Calculated properties

| Formula | Space group | Functional | Result |
|---|---|---|---|
| Pa6CCl15 | #107 | r2SCAN+rVV10 shifted to the HSE06 gap | refractive index n (λ → ∞) 2.68; optical dielectric constant 7.18; optical constant n at 589 nm 1.94; static electronic birefringence 0.064; birefringence value (Δn) at λ = 589 nm 0.217; photon energy at which the direct absorption coefficient reaches 1 μm⁻¹ 1.15 eV |
| Ta2Fe | #139 | r2SCAN | Ta 5d projected DOS at the Fermi level (states/eV per Ta atom) 0.34; Fe 3d projected DOS at the Fermi level (states/eV per Fe atom) 0.23 |